Simulation summary

crystal & case & method & W-C distance (breaking bond) [Å] & W-C Mayer bond order (breaking bond) & Si-H distance (breaking bond) [Å] & Si-H Mayer bond order (breaking bond) & W-H distance (forming bond) [Å] & W-H Mayer bond order (forming bond) \\
\hline
TS for the homogeneous vapor-phase exchange of ligands that converts WH(CH3)5 and SiH4 into WH2(CH3)4 and SiH3CH3 & via the spin-singlet route & ωB97X-D3(BJ) & 2.56 & 0.29 & 2.27 & 0.08 & 1.68 & 0.84 \\